Calculated properties

We ran transition-state theory on rev-vdW-DF2//r2SCAN+rVV10 on the reaction N-H* + RuCpEt(CO)2 → N-RuEt(CO)2* + CpH (RuCpEt(CO)2 = dicarbonyl(cyclopentadienyl)(ethyl)ruthenium) on a-Si3N4 with 4.3 NH2/nm² and 4.3 NH/nm² (1.16 nm² periodic slab, gas held at 10 Pa) (remark: this method missed its lab check on sticking probabilities; a higher saddle may lie on the way; its edge-sharing tetrahedra may be unusually reactive; one patch of a glass that a learned potential made; the slab has a lower form) and found that its Arrhenius activation energy of the reaction from the adsorbed state (250 °C) is 1.45 eV, its log10 of the rate constant of the reaction from the adsorbed state in s⁻¹ (250 °C) is -1.9, its log10 of the reverse rate constant in s⁻¹ (250 °C) is 9.2 and its log10 of the reaction probability per collision (250 °C) is -13.9.
When the reaction O-H* + Ru(tmm)(CO)3 → O-Ru(CO)3(tmm·H)* (Ru(tmm)(CO)3 = tricarbonyl(trimethylenemethane)ruthenium) at a full inhibitor layer of 3-hexyne (bound by hexyne + H* → C6H11*; 2.7 per nm²), less one molecule per cell, on a-TiO2 (4.1 OH/nm²) (1.46 nm² periodic slab, gas held at 10 Pa) is calculated with transition-state theory on ωB97M-V//r2SCAN+rVV10 (remark: not checked against measurements; its electronic state is in doubt; one patch of a glass that a learned potential made; with estimated vibrations), the Arrhenius activation energy of the reaction from the adsorbed state (250 °C) is 1.32 eV, the log10 of the rate constant of the reaction from the adsorbed state in s⁻¹ (250 °C) is -0.6, the log10 of the reverse rate constant in s⁻¹ (250 °C) is -0.6 and the log10 of the forward rate per site in s⁻¹, ignoring the reverse reaction (250 °C) is -7.5.
We ran transition-state theory on optB88-vdW//r2SCAN+rVV10 on the reaction O-H* + HfCp(OMe)3 → O-Hf(C5H5)(OMe)2* + MeOH (HfCp(OMe)3 = (cyclopentadienyl)trimethoxohafnium) at a full inhibitor layer of bis(dimethylamino)dimethylsilane (bound by SiMe2(NMe2)2 + H* → SiC4H12N* + C2H7N; 1.7 per nm²), less one molecule per cell, on a-HfO2 (6.7 OH/nm²) (1.19 nm² periodic slab, gas held at 10 Pa) (remark: not checked against measurements; one patch of a glass that a learned potential made; with estimated vibrations) and found that its Arrhenius activation energy of the reaction from the adsorbed state (250 °C) is 0.42 eV, its log10 of the rate constant of the reaction from the adsorbed state in s⁻¹ (250 °C) is 9.1, its log10 of the reverse rate constant in s⁻¹ (250 °C) is 12.9 and its log10 of the reaction probability per collision (250 °C) is 0.0.
When the reaction O-H* + HfCl4 → O-HfCl3* + HCl on hydroxylated h-La2O3(0001) with 10.0 OH nm⁻² (1.20 nm² periodic slab, gas held at 10 Pa) is calculated with transition-state theory on r2SCAN+rVV10 (remark: this method missed its lab check on sticking probabilities; a higher saddle may lie on the way; includes a rearrangement of the surface; other bonds change too; the saddle may be that of another motion; the slab has a lower form; the surface has many forms, and lower ones may exist; with estimated vibrations), the Arrhenius activation energy of the reaction from the adsorbed state (250 °C) is 1.37 eV, the log10 of the prefactor of the reaction from the adsorbed state in s⁻¹ (250 °C) is 12.9 and the log10 of the rate constant of the reaction from the adsorbed state in s⁻¹ (250 °C) is -0.4.
We ran transition-state theory on ωB97M-V//r2SCAN+rVV10 on the reaction [C4H10O3Si]H* + Ru(EtCp)2 → [C4H10O3Si]Ru(EtCp)* + EtCpH (Ru(EtCp)2 = bis(ethylcyclopentadienyl)ruthenium) at a full inhibitor layer of butyltrihydroxysilane (bound by Si(nBu)(OH)3 → SiC4H11O3* + H*; 2.8 per nm²) on methyl-terminated amorphous SiO2 with residual OH (2.8 Si-CH3 and 1.4 OH per nm²), a model of SiOCH (1.45 nm² periodic slab, gas held at 10 Pa) (remark: not checked against measurements; one patch of a glass that a learned potential made; the slab may have a lower form; with estimated vibrations) and found that its Arrhenius activation energy of the reaction from the adsorbed state (250 °C) is 2.60 eV, its log10 of the rate constant of the reaction from the adsorbed state in s⁻¹ (250 °C) is -11.9, its log10 of the reverse rate constant in s⁻¹ (250 °C) is 4.4, its Arrhenius activation energy of desorption of the gaseous product (250 °C) is 1.26 eV, its log10 of the rate constant of desorption of the gaseous product in s⁻¹ (250 °C) is 7.1 and its log10 of the reaction probability per collision (250 °C) is -22.5.
When the reaction CoCp(CO)2 → C7H4CoO2* + H* (by C-H scission; CoCp(CO)2 = dicarbonyl(cyclopentadienyl)cobalt) at a full inhibitor layer of acetylacetone (enol) (bound by Hacac → C5H7O2* + ½ H2; 2.5 per nm²) on bare Ru(0001) (1.57 nm² cell, gas at 10 Pa) is calculated with transition-state theory on optB88-vdW//r2SCAN+rVV10 (remark: not checked against measurements; the inhibitors move aside, over an unknown barrier; with estimated vibrations), the Arrhenius activation energy of the reaction from the adsorbed state (250 °C) is 1.09 eV, the log10 of the rate constant of the reaction from the adsorbed state in s⁻¹ (250 °C) is 1.1, the log10 of the reverse rate constant in s⁻¹ (250 °C) is 9.5 and the log10 of the reaction probability per collision (250 °C) is -9.2.
We ran transition-state theory on optB88-vdW//r2SCAN+rVV10 on the reaction [C6H6N]* + MoCl5 → Cl* + [C6H6N]MoCl4 at a full inhibitor layer of aniline (bound by aniline + OH* → C6H6N* + H2O; 2.7 per nm²), less one molecule per cell, on native oxide of molybdenum, modeled as amorphous MoO3 with 4.1 OH per nm² (1.46 nm² periodic slab, gas held at 10 Pa) (remark: not checked against measurements; a structure isn't fully relaxed; an inhibitor lifts off the surface, over an unknown barrier; from a constrained structure, not a true saddle; its electronic state is in doubt; one patch of a glass that a learned potential made; with estimated vibrations) and found that its Arrhenius activation energy of the reaction from the adsorbed state (400 °C) is 1.17 eV, its log10 of the rate constant of the reaction from the adsorbed state in s⁻¹ (400 °C) is 4.5 and its log10 of the reaction probability per collision (400 °C) is -0.3.
When the reaction O-H* + AlMe2(OiPr) → O-AlMe(OiPr)* + CH4 (AlMe2(OiPr) = isopropoxodimethylaluminium) at a full inhibitor layer of aniline (bound by aniline + OH* → C6H6N* + H2O; 4.5 per nm²) on amorphous Al2O3 with 7.2 OH per nm² (1.11 nm² cell, gas at 10 Pa) is calculated with transition-state theory on r2SCAN+rVV10 (remark: not checked against measurements; one patch of a glass that a learned potential made; the slab has a lower form; with estimated vibrations), the Arrhenius activation energy of the reaction from the adsorbed state (250 °C) is 1.13 eV, the log10 of the prefactor of the reaction from the adsorbed state in s⁻¹ (250 °C) is 8.4, the log10 of the rate constant of the reaction from the adsorbed state in s⁻¹ (250 °C) is -2.5 and the log10 of the reaction probability per collision (250 °C) is -16.1.
We ran transition-state theory on rev-vdW-DF2//r2SCAN+rVV10 on the reaction Si-H* + SiH2I2 → Si-I* + SiH3I on H-terminated Si(100)-(2×1), one H per surface dimer atom (1.18 nm² periodic slab, gas held at 10 Pa) (remark: this method missed its lab check on sticking probabilities) and found that its Arrhenius activation energy of the reaction from the adsorbed state (250 °C) is 1.29 eV, its log10 of the rate constant of the reaction from the adsorbed state in s⁻¹ (250 °C) is 0.7, its log10 of the reverse rate constant in s⁻¹ (250 °C) is -1.5 and its log10 of the reaction probability per collision (250 °C) is -13.6.
We ran transition-state theory on ωB97M-V//r2SCAN+rVV10 on the reaction O-H* + Ru(tmm)(CO)3 → O-Ru(CO)3(tmm·H)* (Ru(tmm)(CO)3 = tricarbonyl(trimethylenemethane)ruthenium) on amorphous Ta2O5 with 4.7 OH per nm² (1.27 nm² cell, gas at 10 Pa) (remark: r2SCAN+rVV10 missed its lab check on sticking probabilities; a lower path may exist; one patch of a glass that a learned potential made; the slab has a lower form) and found that its Arrhenius activation energy of the reaction from the adsorbed state (250 °C) is 1.16 eV, its log10 of the rate constant of the reaction from the adsorbed state in s⁻¹ (250 °C) is 1.7, its log10 of the reverse rate constant in s⁻¹ (250 °C) is 3.1 and its log10 of the forward rate per site in s⁻¹, ignoring the reverse reaction (250 °C) is -2.6.
When the reaction MoF6 → MoF5* + F* at a full inhibitor layer of acetic acid (bound by AcOH → C2H3O2* + ½ H2; 7.4 per nm²), less one molecule per cell, on bare tungsten(110) (1.48 nm² periodic slab, gas held at 10 Pa) is calculated with transition-state theory on rev-vdW-DF2//r2SCAN+rVV10 (remark: not checked against measurements; each molecule is taken to wait as the bound ion; the adsorbed precursor is ionized, so this holds only at about one per cell; with estimated vibrations), the Arrhenius activation energy of the reaction from the adsorbed state (400 °C) is 1.41 eV, the log10 of the rate constant of the reaction from the adsorbed state in s⁻¹ (400 °C) is 1.5 and the log10 of the forward rate per site in s⁻¹, ignoring the reverse reaction (400 °C) is 0.9.
We ran transition-state theory on rev-vdW-DF2//r2SCAN+rVV10 on the reaction RuCp2 → C10H9Ru* + H* (by C-H scission; RuCp2 = bis(cyclopentadienyl)ruthenium) at a full inhibitor layer of butylphosphonic acid (bound by BuPO3H2 → PC4H10O3* + ½ H2; 5.4 per nm²) on bare copper(111) (1.48 nm² periodic slab, gas held at 10 Pa) (remark: not checked against measurements; a surface atom is drawn up, over an unknown barrier; an inhibitor lifts off the surface, over an unknown barrier; from a constrained structure, not a true saddle; includes a rearrangement of the surface; the inhibitors move aside, over an unknown barrier; with estimated vibrations) and found that its Arrhenius activation energy of the reaction from the adsorbed state (250 °C) is 3.64 eV, its log10 of the rate constant of the reaction from the adsorbed state in s⁻¹ (250 °C) is -22.3 and its log10 of the reaction probability per collision (250 °C) is -36.0.
When the reaction Ru(chd)(CO)3 → Ru(chd)(CO)2* + CO (Ru(chd)(CO)3 = tricarbonyl(1,3-cyclohexadiene)ruthenium) on m-ZrO2(-111) hydroxylated with 4.5 bridging OH nm⁻² (1.33 nm² periodic slab, gas held at 10 Pa) is calculated with transition-state theory on r2SCAN+rVV10 (remark: this method missed its lab check on sticking probabilities), the Arrhenius activation energy of the reaction from the adsorbed state (250 °C) is 1.30 eV, the log10 of the prefactor of the reaction from the adsorbed state in s⁻¹ (250 °C) is 12.8, the log10 of the rate constant of the reaction from the adsorbed state in s⁻¹ (250 °C) is 0.2, the log10 of the reverse rate constant in s⁻¹ (250 °C) is 7.6 and the log10 of the reaction probability per collision (250 °C) is -10.6.
We ran transition-state theory on r2SCAN+rVV10 on the reaction MoCl5 → MoCl4* + Cl* at a full inhibitor layer of ethanethiol (bound by EtSH → C2H5S* + ½ H2; 5.9 per nm²), less one molecule per cell, on bare molybdenum(110) (1.54 nm² periodic slab, gas held at 10 Pa) (remark: not checked against measurements; an unconfirmed saddle; the inhibitors move aside, over an unknown barrier; with estimated vibrations) and found that its Arrhenius activation energy of the reaction from the adsorbed state (400 °C) is 0.18 eV, its log10 of the prefactor of the reaction from the adsorbed state in s⁻¹ (400 °C) is 13.2, its log10 of the rate constant of the reaction from the adsorbed state in s⁻¹ (400 °C) is 11.9, its log10 of the reverse rate constant in s⁻¹ (400 °C) is 10.8 and its log10 of the forward rate per site in s⁻¹, ignoring the reverse reaction (400 °C) is 4.1.
We ran transition-state theory on HSE06-D3(BJ)//r2SCAN+rVV10 on the reaction Mo(CO)5* + H2 → Mo(CO)5(H2) (which leaves the surface) on AlN(0001), with NH2 on three in four of the top Al atoms and NH3 on the rest, carrying the product of Mo(CO)6 → Mo(CO)5* + CO (1.00 nm² periodic slab, gas held at 10 Pa) (remark: not checked against measurements; the polar slab has an unscreened field) and found that its Arrhenius activation energy of the reaction from the adsorbed state (250 °C) is 0.96 eV, its log10 of the rate constant of the reaction from the adsorbed state in s⁻¹ (250 °C) is 2.1, its log10 of the reverse rate constant in s⁻¹ (250 °C) is 8.4 and its log10 of the reaction probability per collision (250 °C) is -9.8.
When the reaction Hthd → thd* + H* (by O-H scission, with the H going to the surface's N; Hthd = 2,2,6,6-tetramethyl-3,5-heptanedione (enol)) on clean TiN(100) (1.78 nm² periodic slab, gas held at 10 Pa) is calculated with transition-state theory on r2SCAN+rVV10 (remark: this method missed its lab check on sticking probabilities; a structure isn't fully relaxed; the path was followed in a higher electronic state), the Arrhenius activation energy of the reaction from the adsorbed state (250 °C) is 1.01 eV, the log10 of the prefactor of the reaction from the adsorbed state in s⁻¹ (250 °C) is 14.4, the log10 of the rate constant of the reaction from the adsorbed state in s⁻¹ (250 °C) is 4.7, the log10 of the reverse rate constant in s⁻¹ (250 °C) is 6.7 and the log10 of the forward rate per site in s⁻¹, ignoring the reverse reaction (250 °C) is 4.1.
We ran transition-state theory on ωB97M-V//r2SCAN+rVV10 on the reaction Ru(tmm)(CO)3 → Ru(tmm)(CO)2* + CO (Ru(tmm)(CO)3 = tricarbonyl(trimethylenemethane)ruthenium) at a full inhibitor layer of (dimethylamino)trimethylsilane (bound by SiMe3(NMe2) + H* → SiC3H9* + C2H7N; 2.5 per nm²) on amorphous Si2N2O with 1.7 NH2, 3.4 OH and 3.4 NH per nm² (1.18 nm² cell, gas at 10 Pa) (remark: not checked against measurements; a spectator ligand has slipped on or left its metal; from a constrained structure, not a true saddle; its edge-sharing tetrahedra may be unusually reactive; one patch of a glass that a learned potential made; the slab has a lower form; with estimated vibrations) and found that its Arrhenius activation energy of the reaction from the adsorbed state (250 °C) is 2.59 eV, its log10 of the rate constant of the reaction from the adsorbed state in s⁻¹ (250 °C) is -11.2, its log10 of the reverse rate constant in s⁻¹ (250 °C) is 10.0 and its log10 of the reaction probability per collision (250 °C) is -24.5.
When the reaction C4H10O3P* + H2O → BuPO3H2 + OH* at a full inhibitor layer of butylphosphonic acid (bound by BuPO3H2 + OH* → PC4H10O3* + H2O; 5.6 per nm²) on OH-covered Cu2O(100) (5.6 bridging OH per nm²), a model for native Cu oxide (1.43 nm² periodic slab, gas held at 10 Pa) is calculated with transition-state theory on rev-vdW-DF2//r2SCAN+rVV10 (remark: r2SCAN+rVV10 missed its lab check on layers' densities and losses; a higher saddle may lie on the way), the Arrhenius activation energy of the reaction from the adsorbed state (250 °C) is 1.29 eV, the log10 of the rate constant of the reaction from the adsorbed state in s⁻¹ (250 °C) is -2.7, the log10 of the reverse rate constant in s⁻¹ (250 °C) is 9.3 and the log10 of the reaction probability per collision (250 °C) is -16.0.
We ran transition-state theory on r2SCAN+rVV10 on the reaction pyridine → C5H4N* + H* (by C-H scission) on bare Pt(111) (1.07 nm² cell, gas at 10 Pa) (remark: this method missed its lab check on sticking probabilities; its electronic state is in doubt) and found that its Arrhenius activation energy of the reaction from the adsorbed state (250 °C) is 0.97 eV, its log10 of the prefactor of the reaction from the adsorbed state in s⁻¹ (250 °C) is 14.4, its log10 of the rate constant of the reaction from the adsorbed state in s⁻¹ (250 °C) is 5.0, its log10 of the reverse rate constant in s⁻¹ (250 °C) is 3.7 and its log10 of the reaction probability per collision (250 °C) is 0.0.
We ran transition-state theory on r2SCAN+rVV10 on the reaction Hf(NMe2)4 → Hf(NMe2)3* + NMe2* (Hf(NMe2)4 = tetrakis(dimethylamido)hafnium) at a full inhibitor layer of trimethoxy(propyl)silane (bound by Si(nPr)(OMe)3 → SiC5H13O2* + CH3O*; 1.3 per nm²), less one molecule per cell, on bare C54-TiSi2(001) (1.57 nm² cell, gas at 10 Pa) (remark: not checked against measurements; the slab has a lower form; with estimated vibrations) and found that its Arrhenius activation energy of the reaction from the adsorbed state (250 °C) is 0.75 eV, its log10 of the prefactor of the reaction from the adsorbed state in s⁻¹ (250 °C) is 13.1, its log10 of the rate constant of the reaction from the adsorbed state in s⁻¹ (250 °C) is 5.9, its log10 of the reverse rate constant in s⁻¹ (250 °C) is 7.6 and its log10 of the forward rate per site in s⁻¹, ignoring the reverse reaction (250 °C) is 4.1.
We ran transition-state theory on rev-vdW-DF2//r2SCAN+rVV10 on the reaction O-[C4H12NSi]* + MoCl5 → O-MoCl4* + [C4H12NSi]Cl* at a full inhibitor layer of bis(dimethylamino)dimethylsilane (bound by SiMe2(NMe2)2 + H* → SiC4H12N* + C2H7N; 1.9 per nm²), less one molecule per cell, on disordered RuO2 layer on Ru(0001), with 3.8 OH per nm² (a model of ruthenium's native oxide) (1.57 nm² cell, gas at 10 Pa) (remark: not checked against measurements; a lower path may exist; from a constrained structure, not a true saddle; its electronic state is in doubt; one patch of a glass that a learned potential made; with estimated vibrations) and found that its Arrhenius activation energy of the reaction from the adsorbed state (400 °C) is 5.12 eV, its log10 of the rate constant of the reaction from the adsorbed state in s⁻¹ (400 °C) is -25.1 and its log10 of the reaction probability per collision (400 °C) is -24.3.